1. Ti2Se3Te (P-6m2), +1.2% uniaxial strain along [0001]: LDA DOS within ~0.4 eV of EF 0.672 states/eV per atom
2. V₂Pt₂S₆TeSe (P1, No. 1): rVV10 DOS within ~0.4 eV of EF 0.437 states/eV per atom, spin polarisation in the vicinity of the Fermi level 56.21 %, highest spin magnetic moment among all atomic sites 1.080 μB
3. Sc₆AsP₂Sb₃ (C2/m, No. 12), -1% biaxial strain in the (010) plane: HSE12s+SOC DOS within ~0.4 eV of EF 0.148 states/eV per atom
4. ZnSbAs (P213), at 1 GPa: r2SCAN DOS within ~0.4 eV of EF 0.504 states/eV per atom